When ZrCuSn (010) [Pnma] (4.3 Å film) is calculated with r²SCAN, the N(E) within ~0.2 eV of E$_F$ is 0.715 states/eV per atom. We ran r2SCAN+SOC on Ta$_2$NbWC$_4$ (110) [P4mm] (8.8 Å film) and found that its N(E) within ~0.2 eV of E$_F$ is 0.437 states/eV per atom. We ran HSE06 on Ti$_4$SnPN$_2$ (11$\bar{2}$0) [P$\bar{6}$m2] (4.7 Å film) and found that its N(E) within ~0.2 eV of E$_F$ is 0.441 states/eV per atom. We ran GGA-PBEsol on Co3PdNi [Cmcm] and found that its N(E) within ~0.2 eV of E$_F$ is 0.868 states/eV per atom, its spin polarization ratio near the Fermi energy is -65.58 %, its Voigt–Reuss–Hill shear modulus is 83.26 GPa, its E$_{VRH}$ is 222.1 GPa, its maximum local spin moment is 1.801 μB and its Poisson's ratio (Hill) is 0.334. We ran GGA-PBEsol on Rh$_2$Co$_3$ [R$\bar{3}$m] and found that its N(E) within ~0.2 eV of E$_F$ is 1.349 states/eV per atom, its spin polarization ratio near the Fermi energy is -16.39 % and its maximum local spin moment is 1.800 μB. We ran r²SCAN on TaNbGe (001) [Pnma] (8.4 Å film) and found that its N(E) within ~0.2 eV of E$_F$ is 0.533 states/eV per atom. When ScAu$_5$ (10$\bar{1}$0) [P$\bar{6}$2m] (17.3 Å film) is calculated with r²SCAN, the N(E) within ~0.2 eV of E$_F$ is 0.474 states/eV per atom. We ran r²SCAN on ScIrO$_4$ (010) [P2$_1$/c] (7.6 Å film) and found that its N(E) within ~0.2 eV of E$_F$ is 0.459 states/eV per atom. We ran r2SCAN+SOC on Pt$_4$ZnAl$_3$ (100) [I4/mmm] (10.0 Å film) (remark: doubtful) and found that its N(E) within ~0.2 eV of E$_F$ is 0.352 states/eV per atom. We ran r2SCAN+D3(BJ)-ATM on SrRuZnP (101) [P4/nmm] (11.1 Å film) and found that its N(E) within ~0.2 eV of E$_F$ is 0.428 states/eV per atom. We ran AM05 on the (101) surface of W2B [I4/mcm] (7.2 Å film) and found that its N(E) within ~0.2 eV of E$_F$ is 0.572 states/eV per atom. We ran GGA-PBEsol on ScTi2Zn6 [P6/mmm] and found that its N(E) within ~0.2 eV of E$_F$ is 0.845 states/eV per atom, its Voigt–Reuss–Hill shear modulus is 64.07 GPa, its E$_{VRH}$ is 160.1 GPa, its single-crystal elastic constant C11 is 224.4 GPa, its single-crystal elastic constant C12 is 56.16 GPa and its single-crystal elastic constant C13 is 72.67 GPa. We ran GGA-PBEsol on Nb$_2$Mo$_3$ (0001) [R$\bar{3}$m] (9.2 Å film) and found that its N(E) within ~0.2 eV of E$_F$ is 0.971 states/eV per atom. When MoNiAs [P$\bar{6}$2m] is calculated with N12, the N(E) within ~0.2 eV of E$_F$ is 0.836 states/eV per atom. When YScAs [P4/nmm] is calculated with HSE06, the N(E) within ~0.2 eV of E$_F$ is 0.579 states/eV per atom. We ran GGA-PBEsol on HfRu2Si2 [I4/mmm] and found that its N(E) within ~0.2 eV of E$_F$ is 0.362 states/eV per atom, its Voigt–Reuss–Hill shear modulus is 84.03 GPa, its E$_{VRH}$ is 222.4 GPa, its single-crystal elastic constant C11 is 314.4 GPa, its single-crystal elastic constant C12 is 164.9 GPa and its single-crystal elastic constant C13 is 149.0 GPa. We ran MGGAC on MgPd$_2$ (001) [Pnma] (8.1 Å film) and found that its N(E) within ~0.2 eV of E$_F$ is 0.437 states/eV per atom. When the (010) surface of Ni2GaS3 [Cc] (16.2 Å film) is calculated with r²SCAN, the N(E) within ~0.2 eV of E$_F$ is 0.727 states/eV per atom. We ran GGA-PBEsol on the (110) surface of Ti4AlSb [C2/m] (10.2 Å film) and found that its N(E) within ~0.2 eV of E$_F$ is 1.320 states/eV per atom. When Ca$_2$In$_3$ [Fdd2] is calculated with r²SCAN, the N(E) within ~0.2 eV of E$_F$ is 0.418 states/eV per atom. We ran vdW-DF3-opt1 on CaYCu$_2$Ga$_4$ (110) [Amm2] (8.9 Å film) (remark: doubtful) and found that its N(E) within ~0.2 eV of E$_F$ is 0.414 states/eV per atom. We ran vdW-DF3-opt2 on the (110) surface of Ag2CuAl [P4mm] (8.5 Å film) (remark: doubtful) and found that its N(E) within ~0.2 eV of E$_F$ is 0.366 states/eV per atom. We ran r²SCAN on IrRh$_8$ [I4/mmm] and found that its N(E) within ~0.2 eV of E$_F$ is 1.187 states/eV per atom. When Hf$_2$CN (100) [P4/nmm] (6.4 Å film) is calculated with HSE03+SOC, the N(E) within ~0.2 eV of E$_F$ is 0.426 states/eV per atom.